Computed values

With r²SCAN+rVV10, we obtain for Pd_4 cluster on 1L-WSe₂ (lowest flat-lying form) a min. d(Pd–Pd), intracluster of 2.71 Å, a d_min(Se_surf) of 2.44 Å, a net Bader charge of the cluster of 0.04 e, a net Hirshfeld spin moment of the cluster of 0.0 μB and an E_adh (vs. isolated cluster at its as-adsorbed geometry, positive if bound) of 4.23 eV.
Calculations on adsorbed Pd cluster of size n = 6 on Co(0001) (lowest heaped or upright form) with RPBE yield a min. d(Pd–Pd), intracluster of 2.72 Å, a d_min(Co_surf) of 2.52 Å, a net Bader charge of the cluster of -0.95 e, a net Hirshfeld spin moment of the cluster of 1.6 μB and an E_adh (vs. isolated cluster at its as-adsorbed geometry, positive if bound) of 9.05 eV.
With GGA-PBEsol, we obtain for Pd_3 on clean Ti-terminated TiN(111) (lowest flat-lying form) (remark: includes a change of the slab's own moment; the slab's magnetism may be an artefact) a min. d(Pd–Pd), intracluster of 2.85 Å, a d_min(Ti_surf) of 2.54 Å, a net Bader charge of the cluster of -2.45 e, a net Hirshfeld spin moment of the cluster of 0.0 μB and an E_adh (vs. isolated cluster at its as-adsorbed geometry, positive if bound) of 12.14 eV.